Q: What does binary-encounter-Bethe (BEB) theory on G0W0 levels//ωB97X-D3(BJ) give for gaseous BMe(NEt2) (name: (diethylamido)(methyl)boron) (remark: not checked against measurements)?
A: The total electron-impact ionization cross section at 8 eV is 0.149 Å², the total electron-impact ionization cross section at 10 eV is 0.548 Å², the total electron-impact ionization cross section at 12 eV is 1.09 Å², the total electron-impact ionization cross section at 15 eV is 2.81 Å², the total electron-impact ionization cross section at 20 eV is 7.17 Å² and the total electron-impact ionization cross section at 30 eV is 13.5 Å².

Task: estimate the HSE06 on r²SCAN geometries result for an O atom (bonded to 1 In and 3 Ga; 2.83 Å from the defect) at interstitial H (charge -1; as H on metal; nearest metals Ga at 1.7 Å, Zn at 1.8 Å, Ga at 2.8 Å, Ga at 3.0 Å and Ga at 3.1 Å) in amorphous 1:4:1 indium-gallium-zinc oxide (remark: such values missed their lab check; a learned potential made the glass; usually not the lowest form at this charge).
Answer: quadrupole coupling C_Q of ¹⁷O 2.55 MHz